Simulation summary

[MACE-MPA-0 (machine-learned potential)] Ti4InAl in P-6m2: incompressibility = 125 GPa
[rVV10] hexagonal BaSrMg4Ag6 in P6/mmm, no. 191, +1.5% isotropic strain within the (10-10) plane: density of states within about 0.4 eV of the Fermi energy = 0.475 states/eV per atom